Calculated properties

Formula; Symmetry; Case; Theory; Result
Hf2ZrVN4; Pmmm; at 9 GPa; r²SCAN; "maximum first-shell V–neighbour separation r_max 2.220 angstrom; volumetric strain -3.177 %"
VTe; Cmcm; -; GGA-PBEsol; maximum first-shell V–neighbour separation r_max 2.776 angstrom
V₁₅Fe; Cmmm; under 4 GPa; r²SCAN; "maximum first-shell V–neighbour separation r_max 2.989 angstrom; volumetric strain -1.907 %"
Ti₃VRu₂Si₄; Amm2; [010] axis strained uniaxially by +1.5%; r²SCAN; "maximum first-shell V–neighbour separation r_max 3.261 angstrom; average transverse strain -0.427 %"